Relaxed structures from a DFT study of interstitial Li at the 30° Shockley partial in C (Fd-3m)

They can include metastable forms and reference structures, such as a clean host or a free molecule. Learned potentials proposed many of the starting structures, and made any amorphous part.

The defect in the dipole's cell (C576Li, charge +1), relaxed in r2SCAN:
577
Lattice="13.4648 -12.3769 0.6472 12.7765 12.3769 -0.4994 0 0 10.0687" pbc="T T T"
C 7.858 5.917 -0.175
C 10.813 3.851 -0.057
C 16.62 4.383 -0.078
C 12.257 5.909 -0.053
C 16.61 5.914 -0.088
C 9.33 6.428 -0.108
C 18.055 6.433 -0.13
C 9.345 7.979 -0.087
C 9.402 1.783 -0.024
C 13.775 1.8 0.009
C 10.848 2.31 -0.018
C 15.21 2.321 -0.015
C 15.18 3.861 -0.046
C 12.267 4.367 -0.045
C 13.711 6.421 -0.049
C 13.72 7.961 -0.034
C 10.82 8.485 -0.039
C 15.17 8.471 -0.043
C 10.861 10.029 0.013
C 15.193 10.01 -0.006
C 12.333 10.546 0.036
C 8.116 -0.292 0.133
C 12.397 -0.262 0.083
C 9.508 0.237 0.075
C 8.142 -1.853 0.205
C 18.377 -4.365 0.307
C 6.736 -3.941 0.311
C 6.735 -2.455 0.303
C 5.28 -4.428 0.373
C 19.855 -3.844 0.38
C 19.85 -2.29 0.384
C 3.851 -1.86 0.468
C 21.414 -1.796 0.632
C 3.885 -0.282 0.561
C 2.504 0.251 0.625
C 2.629 1.815 0.744
C 25.881 -0.263 0.767
C 24.464 0.269 0.806
C 4.13 2.316 0.805
C 21.569 -0.206 0.931
C 4.161 3.863 0.864
C 21.672 2.393 0.998
C 21.684 3.915 1.01
C 5.644 4.357 0.978
C 7.122 6.442 1.047
C 20.235 1.911 1.122
C 8.607 3.842 1.139
C 18.788 4.412 1.109
C 18.783 5.932 1.105
C 6.026 -0.437 1.201
C 7.182 1.745 1.155
C 15.948 1.812 1.245
C 8.638 2.294 1.187
C 17.375 2.342 1.199
C 13.003 3.854 1.223
C 17.351 3.879 1.168
C 10.071 4.364 1.179
C 14.449 4.371 1.213
C 10.063 5.912 1.17
C 14.438 5.908 1.204
C 11.527 6.424 1.201
C 15.885 6.422 1.184
C 11.54 7.968 1.22
C 15.889 7.955 1.195
C 13.002 8.479 1.236
C 14.576 -0.257 1.329
C 18.894 -0.211 1.32
C 11.658 0.252 1.332
C 16.007 0.268 1.302
C 11.593 1.795 1.265
C 13.036 2.313 1.256
C 13.037 10.022 1.28
C 14.494 10.537 1.281
C 11.752 -10.539 1.388
C 13.208 -10.026 1.388
C 13.24 -8.483 1.431
C 14.703 -7.974 1.447
C 13.234 -3.859 1.44
C 13.199 -2.318 1.406
C 10.288 -1.815 1.417
C 14.642 -1.8 1.397
C 10.227 -0.272 1.359
C 7.346 0.203 1.351
C 10.353 -7.957 1.472
C 10.355 -6.425 1.48
C 14.713 -6.43 1.465
C 11.802 -5.912 1.46
C 16.177 -5.92 1.496
C 11.788 -4.374 1.45
C 16.166 -4.372 1.485
C 8.886 -3.882 1.495
C 17.63 -3.852 1.525
C 8.861 -2.344 1.464
C 17.595 -2.304 1.477
C 6.009 -1.909 1.55
C 19.053 -1.762 1.52
C 20.224 0.445 1.513
C 19.118 -6.453 1.62
C 7.457 -5.935 1.559
C 7.451 -4.415 1.555
C 20.599 -4.371 1.692
C 4.557 -3.916 1.657
C 4.572 -2.393 1.672
C 22.085 -3.877 1.808
C 4.737 0.213 1.795
C 22.127 -2.332 1.879
C 23.624 -1.822 1.931
C 1.784 -0.271 1.866
C 0.367 0.259 1.904
C 23.753 -0.255 2.053
C 22.378 0.285 2.133
C 4.864 1.765 2.06
C 22.396 1.863 2.205
C 6.385 2.247 2.304
C 6.385 3.822 2.287
C 20.96 4.427 2.292
C 7.858 5.916 2.343
C 19.503 2.456 2.366
C 19.503 3.941 2.354
C 7.859 4.353 2.358
C 16.623 4.382 2.438
C 16.612 5.915 2.429
C 9.329 6.428 2.411
C 18.057 6.432 2.387
C 9.344 7.98 2.433
C 18.12 0.29 2.532
C 9.393 1.781 2.496
C 13.778 1.8 2.525
C 18.096 1.852 2.457
C 10.845 2.307 2.5
C 15.213 2.321 2.502
C 10.812 3.85 2.461
C 15.182 3.86 2.47
C 12.267 4.367 2.472
C 12.257 5.909 2.464
C 13.712 6.422 2.468
C 13.722 7.963 2.483
C 10.818 8.486 2.481
C 15.175 8.473 2.473
C 10.859 10.03 2.535
C 15.206 10.015 2.509
C 13.914 -10.55 2.633
C 12.404 -0.261 2.599
C 16.728 -0.243 2.585
C 9.468 0.24 2.606
C 13.837 0.257 2.578
C 12.329 10.545 2.558
C 11.053 -10.01 2.676
C 15.387 -10.035 2.657
C 11.073 -8.472 2.71
C 15.424 -8.492 2.707
C 12.523 -7.964 2.7
C 12.529 -6.425 2.714
C 13.983 -5.914 2.718
C 9.618 -4.386 2.742
C 13.97 -4.373 2.709
C 11.057 -3.864 2.709
C 15.424 -3.858 2.721
C 11.025 -2.325 2.676
C 15.387 -2.316 2.68
C 8.119 -1.835 2.727
C 12.46 -1.805 2.653
C 16.833 -1.789 2.687
C 8.024 -0.301 2.661
C 16.899 -7.989 2.756
C 8.184 -6.435 2.794
C 16.911 -6.437 2.774
C 9.629 -5.916 2.752
C 18.383 -5.926 2.841
C 18.381 -4.364 2.825
C 6.717 -3.898 2.833
C 6.701 -2.353 2.824
C 5.277 -4.419 2.891
C 19.859 -3.837 2.897
C 19.864 -2.269 2.881
C 3.886 -1.859 2.983
C 21.402 -1.781 3.121
C 3.99 -0.302 3.066
C 2.551 0.246 3.125
C 20.274 0.433 3.183
C 25.873 -0.263 3.297
C 21.589 -0.222 3.338
C 24.456 0.268 3.336
C 2.64 1.81 3.255
C 4.135 2.309 3.318
C 4.164 3.86 3.378
C 20.257 1.908 3.542
C 21.68 2.401 3.495
C 21.688 3.919 3.522
C 5.645 4.356 3.494
C 18.787 4.416 3.636
C 18.782 5.934 3.63
C 7.121 6.444 3.564
C 7.16 1.737 3.682
C 8.631 2.288 3.706
C 17.373 2.343 3.721
C 8.604 3.839 3.658
C 13.003 3.854 3.74
C 17.35 3.88 3.69
C 10.069 4.362 3.697
C 14.449 4.371 3.729
C 10.063 5.91 3.687
C 14.437 5.908 3.721
C 11.527 6.423 3.718
C 15.884 6.422 3.701
C 11.54 7.967 3.737
C 15.887 7.953 3.713
C 18.967 -0.206 3.761
C 11.661 0.252 3.84
C 16 0.267 3.827
C 11.594 1.795 3.78
C 15.946 1.812 3.767
C 13.036 2.313 3.772
C 13.003 8.479 3.753
C 13.039 10.021 3.795
C 14.497 10.537 3.795
C 11.75 -10.54 3.91
C 13.207 -10.026 3.909
C 13.24 -8.483 3.949
C 13.199 -2.318 3.924
C 10.289 -1.815 3.928
C 14.64 -1.8 3.915
C 10.234 -0.27 3.866
C 14.573 -0.256 3.854
C 7.27 0.201 3.936
C 10.354 -7.954 3.988
C 14.702 -7.973 3.965
C 10.356 -6.424 3.998
C 14.713 -6.429 3.983
C 11.802 -5.911 3.978
C 16.177 -5.918 4.013
C 11.789 -4.374 3.968
C 16.169 -4.369 4.002
C 8.887 -3.882 4.006
C 13.234 -3.859 3.958
C 17.634 -3.847 4.041
C 8.863 -2.345 3.975
C 17.605 -2.296 3.99
C 19.078 -1.744 4.017
C 19.118 -6.453 4.136
C 7.457 -5.935 4.069
C 7.451 -4.416 4.062
C 20.596 -4.366 4.207
C 4.553 -3.919 4.179
C 4.562 -2.4 4.208
C 5.983 -1.906 4.16
C 22.077 -3.869 4.324
C 22.109 -2.317 4.388
C 23.604 -1.816 4.45
C 1.796 -0.272 4.373
C 4.658 0.219 4.378
C 0.377 0.258 4.41
C 5.97 -0.434 4.525
C 23.695 -0.25 4.581
C 22.256 0.299 4.642
C 4.843 1.774 4.589
C 22.357 1.857 4.72
C 6.378 2.258 4.824
C 6.381 3.826 4.805
C 20.962 4.419 4.808
C 19.536 2.355 4.873
C 19.522 3.899 4.865
C 7.858 4.354 4.875
C 7.857 5.917 4.859
C 16.61 5.915 4.946
C 9.329 6.429 4.926
C 18.055 6.434 4.904
C 9.342 7.981 4.946
C 18.209 0.299 5.028
C 9.402 1.783 5.01
C 13.774 1.8 5.042
C 18.117 1.834 4.966
C 10.848 2.31 5.016
C 15.209 2.322 5.018
C 10.813 3.851 4.977
C 15.18 3.861 4.987
C 12.267 4.367 4.989
C 16.619 4.384 4.955
C 12.257 5.908 4.981
C 13.711 6.421 4.985
C 13.72 7.961 5.001
C 10.818 8.486 4.995
C 15.17 8.471 4.991
C 10.857 10.029 5.047
C 15.193 10.01 5.028
C 13.918 -10.55 5.147
C 12.396 -0.262 5.116
C 16.765 -0.244 5.086
C 9.508 0.237 5.11
C 13.828 0.257 5.095
C 12.331 10.545 5.07
C 11.038 -10.017 5.194
C 15.39 -10.037 5.172
C 11.067 -8.476 5.228
C 15.426 -8.493 5.222
C 12.52 -7.967 5.218
C 12.528 -6.426 5.232
C 13.983 -5.914 5.235
C 13.971 -4.372 5.225
C 11.055 -3.864 5.226
C 15.425 -3.857 5.237
C 11.022 -2.324 5.194
C 15.389 -2.313 5.195
C 8.142 -1.853 5.24
C 12.457 -1.805 5.17
C 16.841 -1.787 5.198
C 8.116 -0.292 5.167
C 16.9 -7.991 5.272
C 8.182 -6.434 5.311
C 16.911 -6.438 5.29
C 9.627 -5.917 5.269
C 9.615 -4.385 5.259
C 18.38 -4.362 5.341
C 6.736 -3.941 5.346
C 6.735 -2.455 5.337
C 18.382 -5.926 5.357
C 5.28 -4.428 5.408
C 19.854 -3.832 5.412
C 19.853 -2.255 5.392
C 3.851 -1.86 5.503
C 21.376 -1.771 5.642
C 3.885 -0.282 5.596
C 2.504 0.251 5.66
C 25.88 -0.263 5.801
C 24.461 0.267 5.838
C 2.629 1.815 5.778
C 4.13 2.316 5.84
C 21.505 -0.218 5.906
C 4.161 3.863 5.899
C 21.668 2.392 6.027
C 21.683 3.915 6.042
C 5.644 4.357 6.012
C 20.23 1.912 6.142
C 18.787 4.416 6.141
C 18.782 5.934 6.139
C 7.121 6.443 6.079
C 6.026 -0.437 6.236
C 7.182 1.745 6.189
C 8.638 2.294 6.221
C 17.372 2.346 6.228
C 8.607 3.842 6.173
C 17.35 3.881 6.2
C 10.07 4.364 6.213
C 14.449 4.371 6.247
C 10.063 5.912 6.203
C 14.438 5.908 6.239
C 11.527 6.424 6.235
C 15.885 6.423 6.219
C 15.889 7.955 6.229
C 18.886 -0.205 6.33
C 16.001 0.269 6.33
C 11.593 1.795 6.299
C 15.945 1.813 6.277
C 13.035 2.313 6.29
C 13.003 3.854 6.257
C 11.539 7.968 6.254
C 13.002 8.479 6.27
C 13.036 10.022 6.314
C 14.493 10.537 6.315
C 11.751 -10.541 6.421
C 13.208 -10.027 6.423
C 13.198 -2.318 6.439
C 14.639 -1.8 6.429
C 10.227 -0.272 6.394
C 14.573 -0.256 6.361
C 7.346 0.203 6.385
C 11.657 0.252 6.366
C 13.24 -8.484 6.465
C 10.352 -7.957 6.505
C 14.703 -7.974 6.481
C 10.354 -6.425 6.515
C 14.713 -6.43 6.499
C 11.801 -5.912 6.494
C 16.176 -5.92 6.53
C 11.788 -4.375 6.485
C 16.166 -4.372 6.518
C 8.886 -3.881 6.53
C 13.234 -3.859 6.474
C 8.861 -2.344 6.498
C 17.594 -2.302 6.505
C 10.287 -1.815 6.451
C 19.05 -1.751 6.532
C 20.21 0.437 6.487
C 7.456 -5.934 6.593
C 7.451 -4.415 6.59
C 17.629 -3.85 6.557
C 6.009 -1.909 6.584
C 19.118 -6.453 6.654
C 20.596 -4.368 6.72
C 4.557 -3.916 6.691
C 4.572 -2.393 6.707
C 22.079 -3.872 6.837
C 4.737 0.213 6.829
C 22.112 -2.325 6.895
C 1.784 -0.271 6.9
C 0.365 0.259 6.937
C 23.614 -1.821 6.96
C 23.74 -0.256 7.078
C 22.36 0.28 7.135
C 4.864 1.765 7.094
C 22.391 1.859 7.231
C 6.385 2.247 7.338
C 6.385 3.823 7.321
C 20.959 4.427 7.325
C 19.5 2.458 7.388
C 19.502 3.942 7.385
C 7.858 4.353 7.392
C 7.857 5.917 7.376
C 9.329 6.429 7.444
C 18.057 6.432 7.422
C 18.1 0.298 7.535
C 9.393 1.781 7.53
C 18.089 1.858 7.483
C 10.845 2.307 7.535
C 15.212 2.321 7.535
C 10.811 3.851 7.495
C 15.182 3.861 7.505
C 12.266 4.367 7.507
C 16.622 4.383 7.472
C 12.257 5.909 7.498
C 16.612 5.915 7.464
C 13.712 6.422 7.502
C 9.342 7.982 7.463
C 13.722 7.963 7.517
C 10.817 8.486 7.514
C 15.175 8.473 7.508
C 15.206 10.015 7.543
C 12.404 -0.261 7.633
C 16.714 -0.241 7.61
C 9.468 0.24 7.64
C 13.836 0.258 7.611
C 13.777 1.801 7.559
C 10.856 10.031 7.565
C 12.327 10.546 7.59
C 13.913 -10.55 7.667
C 11.05 -10.013 7.707
C 15.386 -10.036 7.691
C 11.071 -8.473 7.743
C 15.424 -8.493 7.741
C 12.522 -7.965 7.734
C 12.528 -6.426 7.749
C 13.969 -4.373 7.743
C 11.057 -3.864 7.743
C 11.025 -2.325 7.711
C 15.382 -2.316 7.711
C 12.46 -1.805 7.687
C 16.824 -1.789 7.713
C 8.024 -0.301 7.695
C 16.899 -7.99 7.79
C 8.184 -6.435 7.828
C 16.91 -6.438 7.808
C 9.629 -5.917 7.786
C 13.982 -5.915 7.752
C 9.617 -4.386 7.776
C 15.422 -3.859 7.753
C 8.119 -1.835 7.761
C 18.381 -5.927 7.874
C 5.277 -4.419 7.926
C 18.378 -4.365 7.856
C 6.717 -3.898 7.867
C 19.855 -3.84 7.925
C 6.701 -2.353 7.858
C 19.851 -2.274 7.896
C 3.886 -1.859 8.017
C 21.397 -1.788 8.146
C 3.99 -0.302 8.1
C 20.263 0.446 8.149
C 2.551 0.246 8.159
C 25.87 -0.263 8.328
C 21.584 -0.224 8.344
C 2.64 1.81 8.289
C 24.451 0.269 8.364
C 4.135 2.309 8.352
C 4.164 3.86 8.413
C 21.679 2.398 8.523
C 5.645 4.356 8.528
C 20.254 1.909 8.561
C 21.687 3.918 8.554
C 7.121 6.443 8.597
C 18.904 -0.194 8.735
C 7.16 1.737 8.716
C 8.631 2.288 8.741
C 8.604 3.839 8.692
C 17.35 3.881 8.724
C 10.069 4.362 8.731
C 18.787 4.413 8.67
C 10.063 5.911 8.72
C 18.782 5.933 8.664
C 15.884 6.421 8.736
C 15.887 7.952 8.747
C 11.595 1.795 8.815
C 15.945 1.812 8.801
C 13.036 2.313 8.807
C 17.371 2.344 8.752
C 13.003 3.854 8.774
C 14.449 4.37 8.764
C 14.438 5.908 8.756
C 11.527 6.423 8.752
C 11.54 7.967 8.77
C 13.003 8.479 8.787
C 13.039 10.022 8.828
C 14.497 10.537 8.828
C 11.747 -10.54 8.942
C 13.206 -10.026 8.942
C 14.639 -1.8 8.949
C 10.234 -0.27 8.901
C 14.571 -0.256 8.888
C 11.661 0.252 8.875
C 15.997 0.267 8.859
C 13.239 -8.483 8.983
C 10.353 -7.955 9.021
C 14.702 -7.974 8.999
C 10.355 -6.424 9.032
C 14.712 -6.43 9.017
C 11.802 -5.912 9.012
C 16.176 -5.92 9.047
C 11.788 -4.374 9.002
C 16.166 -4.372 9.036
C 8.887 -3.882 9.041
C 13.234 -3.859 8.992
C 8.863 -2.345 9.009
C 13.198 -2.318 8.958
C 17.587 -2.302 9.018
C 10.289 -1.815 8.963
C 19.035 -1.761 9.012
C 7.27 0.201 8.97
C 7.457 -5.935 9.103
C 7.451 -4.416 9.097
C 17.63 -3.852 9.073
C 19.118 -6.454 9.17
C 20.596 -4.367 9.239
C 4.553 -3.919 9.214
C 4.562 -2.4 9.243
C 5.983 -1.906 9.195
C 22.079 -3.873 9.358
C 22.119 -2.323 9.421
C 1.795 -0.272 9.406
C 4.658 0.219 9.413
C 0.376 0.259 9.443
C 23.608 -1.817 9.482
C 5.97 -0.434 9.559
C 23.7 -0.251 9.612
C 4.843 1.774 9.623
C 22.272 0.309 9.679
Li 20.26 -0.481 9.844
C 22.359 1.862 9.754
C 6.382 3.826 9.839
C 20.963 4.416 9.842
C 6.378 2.258 9.859
C 19.537 2.347 9.909
C 19.523 3.895 9.9
C 7.858 4.354 9.909
C 18.115 1.836 10.002
C 16.76 -0.246 10.123
C 13.83 0.257 10.131
C 18.195 0.304 10.061
C 13.918 -10.55 10.181
C 11.039 -10.016 10.227
C 15.389 -10.037 10.206
C 11.022 -2.324 10.228
C 15.388 -2.314 10.23
C 12.457 -1.805 10.205
C 16.839 -1.788 10.234
C 11.067 -8.475 10.262
C 15.425 -8.493 10.256
C 12.52 -7.967 10.252
C 16.9 -7.991 10.306
C 8.182 -6.435 10.345
C 12.528 -6.426 10.266
C 16.91 -6.438 10.325
C 9.627 -5.917 10.303
C 13.983 -5.914 10.27
C 9.615 -4.385 10.293
C 13.97 -4.373 10.26
C 11.055 -3.864 10.261
C 15.425 -3.858 10.272
C 18.382 -5.928 10.392
